Simulation summary

SrCoAl2 in Cmcm | MACE-MPA-0 (machine-learned potential) (remark: without LO-TO splitting) | top zone-centre optical mode 311 1/cm
Pu2O3 in P-3m1, +2.4% uniaxial strain along [11-20] | r2SCAN | net magnetization 2.00 μB per atom
monoclinic Ta2Mo9 in No. 12 | PBEsol | E_f -0.10 eV per atom
tetragonal Ta5Mn4Co in No. 123, at 16 GPa | LDA | net magnetization 0.09 μB per atom
rhombohedral Li6Si in No. 166 | HSEsol | volume 16.4 Å³/atom
trigonal SrMn2F6 in No. 162 | LDA | maximum atom-resolved spin moment 4.421 μB | E_MCA (positive: easy axis, negative: easy plane) 0.001 meV per atom | magnetocrystalline anisotropy energy per unit volume (positive values favor an easy axis) 0.007 MJ/m³ | orbital magnetic moment of the most magnetic element 0.004 μB
tetragonal Zr2TiSi2 in No. 127 | PET-OMAD-S (machine-learned potential) | incompressibility 129 GPa
triclinic C11H12FAtN4O3 in No. 1 | rVV10 (remark: doubtful: the cell isn't fully relaxed) | volume 10.1 Å³/atom
CsBe4As3 in P4/mmm | HSE06 | computed direct band gap 1.361 eV
monoclinic NiCu6 in No. 12, under uniaxial strain of +0.75% in the [010] direction | PBEsol | volume 11.2 Å³/atom
tetragonal UGeSe in No. 139 | r2SCAN | D(E) averaged from about 0.2 eV below to about 0.2 eV above EF 1.883 states/eV per atom | spin polarization P close to the Fermi level 90.04 % | maximum atom-resolved spin moment 2.036 μB; vs lab value: ordered moment 0.3 μB (UGeTe type, for U)
tetragonal Fe2Co3Cu3 in No. 115 | LDA | D(E) averaged from about 0.2 eV below to about 0.2 eV above EF 0.726 states/eV per atom | spin polarization P close to the Fermi level -50.78 % | maximum atom-resolved spin moment 2.489 μB